Compound & System & Functional & Remark & Energy of the activated complex relative to the reactant in the gas phase [eV] \\
\hline
the reaction RhCl(CO)2* → RhCl(CO)* + CO* on Al/Rh-terminated RhAl(110) precovered with 15.8 Al per nm² & 1.01 nm² cell & optB88-vdW//rev-vdW-DF2 & the same calculation in rev-vdW-DF2 missed its lab check on clean surfaces' barriers; the barrier may be far too high, as the path may not begin at the reactant's lowest pose; the saddle has no imaginary mode on a rigid slab; the surface itself rearranges & -3.72 \\